Computed values

With r2SCAN, we obtain for rhombohedral TlPtLi₃ (R3m, No. 160) a crystal density of 8.58 g/cm³, a ΔE vs. competing phases of 28 meV per atom, a cohesive energy Ec of 2.90 eV per atom and a DOS at the Fermi level of 0.30 per eV per atom. Calculations on trigonal Mo₇V₃Al₂O₁₈ (P3, No. 143) with r2SCAN+U yield a crystal density of 5.91 g/cm³ and a ΔE vs. competing phases of 27 meV per atom. Calculations on tetragonal RuCeP (I4₁md, No. 109) with r2SCAN yield a crystal density of 7.91 g/cm³, a ΔE vs. competing phases of 92 meV per atom, a cohesive energy Ec of 5.64 eV per atom and a DOS at the Fermi level of 0.81 per eV per atom. With r2SCAN, we obtain for Ti2Co (Fd-3m) a crystal density of 5.86 g/cm³, a ΔE vs. competing phases of 65 meV per atom, a cohesive energy Ec of 4.91 eV per atom and a DOS at the Fermi level of 0.93 per eV per atom. With r2SCAN+rVV10, we obtain for tetragonal MgKN (P4/nmm, No. 129) a crystal density of 2.72 g/cm³, a ΔE vs. competing phases of 168 meV per atom and a cohesive energy Ec of 2.92 eV per atom. With r2SCAN+rVV10, we obtain for tetragonal Au₂HgS₂ (P4₁2₁2, No. 92) a crystal density of 9.52 g/cm³ and a cohesive energy Ec of 3.04 eV per atom. With PBE, we obtain for hexagonal WTa₂C (P6₃/mmc, No. 194) a crystal density of 15.80 g/cm³, a ΔE vs. competing phases of 255 meV per atom, a cohesive energy Ec of 8.34 eV per atom and a DOS at the Fermi level of 0.67 per eV per atom. Calculations on MoMn3N (Pm-3m) with r2SCAN yield a crystal density of 7.55 g/cm³, a cohesive energy Ec of 4.13 eV per atom and a DOS at the Fermi level of 0.487 per eV per atom. With r2SCAN+U, we obtain for rhombohedral TiFe₂MnO₆ (R3, No. 146) a crystal density of 4.91 g/cm³. Calculations on orthorhombic Sn₄AuCs₃ (Pmmn, No. 59) with r2SCAN yield a crystal density of 5.06 g/cm³, a ΔE vs. competing phases of -60 meV per atom and a cohesive energy Ec of 2.74 eV per atom. Calculations on orthorhombic AuCuLi₂O₄ (Cmme, No. 67) with r2SCAN yield a crystal density of 6.57 g/cm³, a ΔE vs. competing phases of 68 meV per atom and a cohesive energy Ec of 3.81 eV per atom. With r2SCAN, we obtain for P4SeS5 (C2221) a crystal density of 2.02 g/cm³, a ΔE vs. competing phases of 60 meV per atom and a cohesive energy Ec of 3.23 eV per atom. Calculations on orthorhombic TaIrNiTe₂ (Pnma, No. 62) with r2SCAN+rVV10 yield a crystal density of 11.10 g/cm³, a ΔE vs. competing phases of 95 meV per atom, a cohesive energy Ec of 5.57 eV per atom and a DOS at the Fermi level of 0.47 per eV per atom. Calculations on orthorhombic SnNiAc (Pnma, No. 62) (spin-restricted) with r2SCAN yield a crystal density of 9.21 g/cm³, a cohesive energy Ec of 4.34 eV per atom and a DOS at the Fermi level of 0.766 per eV per atom. With r2SCAN+rVV10, we obtain for marcasite-type NaO₂ a crystal density of 2.37 g/cm³, a ΔE vs. competing phases of -40 meV per atom and a cohesive energy Ec of 3.17 eV per atom. When NaO2 (Pnnm) is measured, the density is 2.25 g/cm³ (marcasite type (III), below -77 C). Calculations on tetragonal Re₄EuB₄ (P4₂/n, No. 86) with PBE yield a crystal density of 13.24 g/cm³, a ΔE vs. competing phases of 15 meV per atom, a cohesive energy Ec of 6.78 eV per atom and a DOS at the Fermi level of 0.65 per eV per atom. With r2SCAN+rVV10, we obtain for orthorhombic VClF₃ (Aea2, No. 41) a crystal density of 2.99 g/cm³, a ΔE vs. competing phases of 13 meV per atom and a cohesive energy Ec of 4.48 eV per atom. With LDA, we obtain for tetragonal Pb₂CdNa (I4/mmm, No. 139) a crystal density of 9.06 g/cm³ and a DOS at the Fermi level of 0.41 per eV per atom. Calculations on cubic In₅Ag₈Mg₃ (Pm-3m, No. 221) (spin-restricted) with r2SCAN yield a crystal density of 8.19 g/cm³, a cohesive energy Ec of 2.61 eV per atom and a DOS at the Fermi level of 0.22 per eV per atom. Calculations on orthorhombic Fe₃Li₈N₆ (Ibam, No. 72) with r2SCAN yield a crystal density of 3.15 g/cm³, a ΔE vs. competing phases of 30 meV per atom and a cohesive energy Ec of 3.76 eV per atom. With r2SCAN+rVV10, we obtain for K2PdBr2Cl2 (Cmmm) a crystal density of 3.30 g/cm³, a ΔE vs. competing phases of -2 meV per atom and a cohesive energy Ec of 3.19 eV per atom. With r2SCAN+rVV10, we obtain for orthorhombic Sr₂GeSe₄ (Ama2, No. 40) a crystal density of 4.66 g/cm³, a ΔE vs. competing phases of -12 meV per atom and a cohesive energy Ec of 4.19 eV per atom. In the lab, Sr2GeSe4 (Ama2) shows a density of 4.66 g/cm³ (orthorhombic, calculated from lattice parameters). Calculations on orthorhombic ZnTlCl₃ (Pnma, No. 62) with r2SCAN yield a crystal density of 4.52 g/cm³ and a cohesive energy Ec of 2.80 eV per atom. Calculations on cubic NaKF₂ (Fd-3m, No. 227) with r2SCAN yield a crystal density of 2.72 g/cm³, a ΔE vs. competing phases of 39 meV per atom and a cohesive energy Ec of 3.82 eV per atom.